| Formula | Symmetry | Case | Functional | Remark | Result |
|---|---|---|---|---|---|
| sapphire (Al2O3) | - | Os replacing Al, total magnetic moment 3 μB for q = +2 and 2 μB for q = +1 | r²SCAN | such values missed their lab check | luminescence band width at 0 K for capture of an electron by the defect with charge +2 0.70 eV |
| zinc-blende GeSi | F-43m | interstitial Au | HSE | a lower state may be missing; spin-orbit coupling matters here, and is left out; a less sure level; less sure for a partly filled d or f shell; this method missed its lab check | (0/+1) donor level above the valence band 0.76 eV; (0/+1) donor level below the conduction band 0.33 eV |
| gaseous Si(OEt)2⁺ | - | doublet, cation of: diethoxosilicon | ωB97X-D3(BJ) | - | Si–O distance (center to ligand) 1.571 Å; bond angle ∠(O–Si–O) 116 deg |
| atomic Cl adsorbed on fluorinated anatase TiO2(001), with 4.7 terminal F per nm² | - | adsorbate loading of 0.78 per nm² | ωB97M-V//r2SCAN+rVV10 | not checked against measurements; distant slab atoms move, so it may depend on the cell's size; the real surface's reconstruction is left out | E_ads (negative for stable adsorption) -0.31 eV; adsorption energy with respect to 1/2 Cl2(g) 0.94 eV |
| gaseous WO2I2 | - | name: diiododioxotungsten | ωB97M-V//ωB97X-D3(BJ) | - | change in cation energy upon geometry optimization from the neutral structure -0.15 eV; energy change of the anion on relaxation from the neutral geometry -0.48 eV |
| surface reaction Ta(CH3)2(ads) + H(ads) → Ta(CH3)(ads) + CH4(ads) on N-terminated ε-TaN(10-11) | - | - | rev-vdW-DF2 | this method puts whole depositions too far uphill | reaction energy with each species adsorbed separately 0.97 eV |
| monoclinic ZrO2 | - | defect pair of C replacing O and the O vacancy, charge -1, spin 1/2, on the O site with 4 Zr at a mean 2.21 Å and the O site with 3 Zr at a mean 2.09 Å, about C1 symmetry, nucleus: Zr with 5 O at 2.07 to 2.32 Å and 1 C at 2.10 Å, 3.47 Å from the atom with the most spin | HSE | hardly checked against measurements for such a metal; much of the isotropic part may be the PAW potential's error; the isotropic part is numerically unsure by about 3 MHz; the orbital term is left out, and may be large; the isotropic part lacks core polarization | ⁹¹Zr Fermi contact term A_iso -1.82 MHz |
| Re on the W sublattice in 2D Janus WSSe (2H, free-standing monolayer) | - | - | HSE | such values missed their lab check | (0/+1) donor level above the valence band 1.37 eV; (0/+1) donor level below the conduction band 0.87 eV; charge-state transition energy E(+1/0) on the absolute vacuum scale -4.44 eV |
| the reaction BHCl2* → BCl2* + H* on Ir(111) | - | - | optB88-vdW//rev-vdW-DF2 | not checked against measurements | reaction energy with each species adsorbed separately -0.62 eV |
| gaseous Ti(NMe2)2⁺ | - | doublet, cation of: bis(dimethylamido)titanium | ωB97X-D3(BJ) | - | ZPE correction 4.463 eV |
| the reaction CH3CNCH3* → CH3NCCH2* + H* on Ru(10-11) | - | - | harmonic transition-state theory on rev-vdW-DF2 | this method missed its lab check on barriers | log10 of the rate constant of the forward reaction in s⁻¹ at 200 °C 9.5; log10 of the rate constant of the forward reaction in s⁻¹ at 300 °C 10.1; log10 of the rate constant of the forward reaction in s⁻¹ at 400 °C 10.5; log10(k_rev/s⁻¹) at 300 °C, per site at unit coverages 6.8 |
| SiGe (F-43m) with Ga on 6.25% of the Ge sites (1.5×10²¹ cm⁻³) | - | ordered alloy, periodic array of neutral dopants, at the undoped r2SCAN lattice, no spin-orbit coupling | HSE06 on r2SCAN geometries | this method missed its lab check | Drude effective mass for an equal density of holes in the rigid bands of the undoped host 0.349 m_e; unscreened free-carrier plasma energy from rigid emptying of the undoped host's valence bands to the same hole concentration 2.41 eV |
| gas-phase dissociative ionization e⁻ + RhMe(CO)4 → Rh(CO)4 + CH3⁺ + 2 e⁻ | - | - | PBE0-D3(BJ)//ωB97X-D3(BJ) | not checked against measurements | thermochemical onset at 0 K 11.90 eV |
| Si-CH3-terminated amorphous SiO2 (4.1 groups per nm²) | - | reaction BuSH → SBu* + H* (by S-H scission, opening one of the surface's Si-O bonds; BuSH = butanethiol), supercell area of 1.45 nm² | ωB97M-V//r2SCAN+rVV10 | not checked against measurements; may include the release of crowding strain; one patch of a glass that a learned potential made; the slab may have a lower form | reaction energy from the separated reactants to the adsorbed products -0.26 eV |
| the gas-phase dissociation GeH(GeH3) → Ge(GeH3) + H | - | - | CCSD(T)//ωB97X-D3(BJ) | not checked against measurements | bond dissociation energy at 0 K 2.90 eV |
| amorphous oxide with a metal composition of In:Ga:Zn = 2:1:2 | - | H atom (neighbours In at 1.87 Å (which has 4 O), In at 1.88 Å (5 O); nearest O at 2.47 and 2.68 Å; H at 2.08 Å) at an O vacancy holding two H (charge 0; as two H on metals; the missing O was bonded to 3 In and 1 Ga; nearest metals Ga at 1.9 Å, In at 2.3 Å, In at 2.6 Å, In at 2.6 Å and Ga at 3.3 Å) | HSE06 on r2SCAN geometries | such values missed their lab check, which had only other elements; a learned potential made the glass | ²H quadrupole coupling C_Q (eQV_zz/h) 0.077 MHz; EFG asymmetry parameter η 0.04 |
| β-Si3N4 | - | N vacancy, 0 charge state, spin-1/2, at the N site with 3 Si neighbors at an average distance of 1.73 Å, near-Cs symmetry | PBEsol on HSE06 geometries | - | integrated spin density summed over all N sites 0.32 electrons; integrated spin density summed over all Si sites 0.68 electrons |
| w-AlN | - | W replacing Al | DD-RSH-CAM | - | nearest-neighbor W-N distance (charge state 0) 1.98 Å; W off-site displacement, q = 0 0.20 Å; nearest-neighbor W-N distance (charge state -1) 2.05 Å; W off-site displacement, q = -1 0.51 Å; nearest-neighbor W-N distance (charge state -2) 2.11 Å; W off-site displacement, q = -2 0.25 Å |
| an interstitial O2 molecule in amorphous In-Ga oxide (In:Ga = 1:5) | - | charge 0, as a triplet O2 molecule, with O bonded to no metal, and O bonded to Ga at 2.34 Å | r²SCAN | a learned potential made the glass | length of the O-O bond 1.216 Å; ω_max of the defect (harmonic, host fixed) 1479 cm-1; ⟨q_Bader⟩ of those O atoms -0.10 e |
| polar orthorhombic (Pca21) Hf0.5Zr0.5O2 with Sc on 6.25% of the cation sites, compensating vacancies on 1.56% of the O sites and uncompensated vacancies on 3.12% of the O sites | - | stress-free, one quasi-random Hf15Zr15Sc2O61 cell | r2SCAN+rVV10 | not checked against measurements | K_VRH 208 GPa; polycrystalline shear modulus in the Hill approximation 103 GPa |
| amorphous oxide with a metal composition of In:Ga:Zn = 5:1:3 | - | O atom (neighbours Zn at 1.92 Å (which has 4 O), Zn at 2.10 Å (4 O), In at 2.12 Å (5 O), In at 2.29 Å (4 O); 2.8 Å from the defect) at an O vacancy (charge +1; the missing O was bonded to 3 In and 1 Zn; nearest metals In at 1.9 Å, In at 2.1 Å, In at 2.7 Å, Zn at 2.7 Å and In at 3.6 Å) | HSE06 on r2SCAN geometries | a learned potential made the glass; it may ionize in a larger cell; this form is never the stable one in HSE06 | atomic s spin population ρ_s in the PAW sphere 0.006 electrons; p spin population ρ_p inside the atom's PAW sphere 0.046 electrons |
| gaseous GaF(NH2) | - | name: amidofluorogallium | ωB97X-D3(BJ) | - | net Hirshfeld charge on the Ga atom 0.47 e; net Hirshfeld charge on the F atom -0.33 e; Hirshfeld fragment charge of the amide (NH2) ligand -0.14 e; spin population (Hirshfeld) of the gallium atom 0.78; spin population (Hirshfeld) of the fluorine atom 0.08; Hirshfeld spin density on the amido ligand 0.14 |
| amorphous oxide with a metal composition of In:Ga:Zn = 3:1:2 | - | O atom (neighbours Zn at 1.90 Å (which has 4 O), In at 2.15 Å (5 O), In at 2.17 Å (6 O), In at 2.35 Å (6 O)), sample 3, generated by quenching, no defect introduced | LAK ΔSCF on r2SCAN geometries | not checked against measurements; a learned potential made the glass | O 1s core-level shift (CLS) from the mean O binding energy in the pristine film 0.54 eV |
| reaction CoCp(CO)2* → Co(cyclo[CCHCHCHCH])(CO)2* + H* on Co(0001) | - | - | optB88-vdW//rev-vdW-DF2 | the same calculation in rev-vdW-DF2 missed its lab check; a lower path, on which other bonds change too, may exist | activation energy from the adsorbed reactant 0.95 eV; saddle-point energy with respect to the gaseous reactant -1.51 eV |
| amorphous oxide with a metal composition of In:Ga:Zn = 1:1:2 | - | In atom (with a share of the trapped electrons; neighbours O at 2.14, 2.15, 2.29 and 2.31 Å; nearest metal In at 2.80 Å; 5.02 Å from the defect) at interstitial H (charge -1; as a hydroxyl; nearest metals Ga at 2.4 Å, In at 2.6 Å, Zn at 2.9 Å, Ga at 3.1 Å and Ga at 3.3 Å) | HSE06 on r2SCAN geometries | such values missed their lab check, which had only other elements; a learned potential made the glass; metals trap two of the electrons, and in HSE06 such forms are almost never as stable as charge +1; includes a lasting rearrangement of the glass | ¹¹⁵In NQCC (C_Q) 341 MHz; EFG asymmetry parameter η 0.28 |
| formation of AlCl* and CH3CH(CH2)CH3* from Al(CH3CH(CH2)CH3)Cl* on the Al-terminated (110) facet of γ-phase TiAl | - | - | harmonic transition-state theory on rev-vdW-DF2 | this method missed its lab check on barriers | log10 of the rate constant of the forward reaction in s⁻¹ at 200 °C 8.0; log10 of the rate constant of the forward reaction in s⁻¹ at 300 °C 8.8; log10 of the rate constant of the forward reaction in s⁻¹ at 400 °C 9.3; log10(k_rev/s⁻¹) at 300 °C, per site at unit coverages 11.5 |
| cubic WN | Pm-3m | Co replacing N | PBEsol on r2SCAN geometries | not checked against measurements | defect formation energy of dissolved Co, chemical potentials set by bulk Co and N2 2.98 eV |
| thermal ALD of WSi2 on Si-terminated tetragonal WSi2(112) using WBr5 and then SiH3CH3 | - | doses: 10 Pa for 2 s then 100 Pa for 10 s, with 5 s purges | a mean-field microkinetic model on RPBE//rev-vdW-DF2 (worse than guessing on published processes) | this model missed its lab check; growth from the precursor alone may be false; some by-products' volatility is assumed; saturation is unsure, as dense layers rebuild the surface; no growth of WSi2; that may be false, as this functional puts deposition too far uphill; not yet steady | net Si growth per cycle at 100 °C -0.077 atoms/nm²; net W growth per cycle at 100 °C 0.00 atoms/nm²; net Si growth per cycle at 200 °C -0.048 atoms/nm²; net W growth per cycle at 200 °C -0.024 atoms/nm²; net Si growth per cycle at 300 °C 0.00 atoms/nm²; net W growth per cycle at 300 °C 0.025 atoms/nm² |
| charge-compensated Y/Ti co-doped polar orthorhombic HfO2 (Pca2_1) with Y on 6.25% and Ti on 3.12% of cation sites and vacancies on 1.56% of O sites | - | fully relaxed, one Hf29Y2TiO63 SQS, uniform switching through the tetragonal P4_2/nmc structure | r2SCAN+rVV10 | not checked against measurements; the tetragonal structure is distorted | ΔE_sw (switching barrier) 49.7 meV per formula unit; energy of the switched state referenced to the as-built state, dopants staying on the same sites 1.8 meV per formula unit; spontaneous polarisation along c, taken as half the switched charge 49.1 μC/cm2 |
| the gas-phase dissociative ionization e⁻ + ZnBrI → ZnBr + I⁺ + 2 e⁻ | - | - | B2GP-PLYP-D3(BJ)//ωB97X-D3(BJ) | not checked against measurements | thermochemical onset at 0 K 13.46 eV |
| a vacancy of Pt in free-standing monolayer 1T-PtSe2 | - | - | r2SCAN+rVV10 | - | ground-state charge for electron chemical potential at midgap 0.00 e |
| amorphous oxide with a metal composition of In:Ga:Zn = 1:2:1 | - | O atom (bonded to 1 In and 3 Ga; 3.91 Å from the defect) at an O vacancy holding two H (charge 0; as two H on metals; the missing O was bonded to 1 In, 2 Ga and 1 Zn; nearest metals Zn at 1.9 Å, Ga at 2.0 Å, In at 2.2 Å, Ga at 3.0 Å and Ga at 3.2 Å) | r²SCAN | not checked against measurements; a learned potential made the glass; includes a lasting rearrangement of the glass; with the core hole its sign may differ | O 1s binding energy shift without final-state effects, relative to the O average in the defect-free film -0.24 eV; defect-induced initial-state shift in the O 1s binding energy of the same atom 0.07 eV |